First-principles data

Formula; Symmetry; Case; Functional; Remark; Result
HfO2; Pca21; pair made of a substitutional Zr impurity at the Hf site and a substitutional Ti impurity at the Hf site, charge +1, spin 1/2, about C1 symmetry, nucleus: O with 2 Hf at 2.14 to 2.26 Å, 1 Ti at 2.15 Å and 1 O at 2.30 Å, with the most spin; DD-PBE0 on HSE06 geometries; "a lower, rearranged state exists; the electron may be partly the host's own"; "isotropic hyperfine parameter a for ¹⁷O -53.2 MHz; anisotropic ¹⁷O hyperfine coupling constant b (A∥ = a + 2b) -95.8 MHz; ¹⁷O NQCC -9.50 MHz; net spin within the atom's Voronoi cell 0.614 electrons"
diamond cubic Si; Fd-3m; pair made of a Sb substitutional and an Au substitutional, charge -1, spin 1/2, about Cs symmetry, nucleus: Au with 3 Si at 2.35 to 2.37 Å and 1 Sb at 2.64 Å, part of the defect and with the most spin; DD-PBE0 on HSE06 geometries; "transition-metal guests' couplings missed their lab check; the orbital term is left out, and may be large"; "isotropic HFCC of gold-197 -30.8 MHz; dipolar part T of the ¹⁹⁷Au hyperfine coupling (A∥ = a_iso + 2T) 18.8 MHz"